Computed values

Pr2AuP3 (Pnma) by r2SCAN → ε2^inter(0.5 eV) 14, ε2^inter(0.75 eV) 15, ε2^inter(1 eV) 13, ε2^inter(1.25 eV) 12, ε2^inter(1.5 eV) 15, ε2^inter(2 eV) 15
orthorhombic AuCrGeS₃ (#63) by r2SCAN → electron effective mass along c 0.43 m_0, electron effective mass along the a axis 2.6 m_0, electron effective mass along b 6.8 m_0
orthorhombic NH₄VO₂(HPO₄) (#29) by r2SCAN+rVV10 → elastic shear modulus 17.1 GPa, E 44.5 GPa, Poisson's ratio 0.30, crystallographic density Dx 2.47 g/cm³, bulk modulus 35.2 GPa, AU 1.1
tetragonal Ti₂Mn₂Ir₂GaGe (#115) by r2SCAN → total magnetic moment per atom 0.00 Bohr magnetons per atom